DFT results

r2SCAN+SOC run on Pd5CuSn2 (Pbam) finished: DOS near EF (about ±0.4 eV) = 0.356 states/eV per atom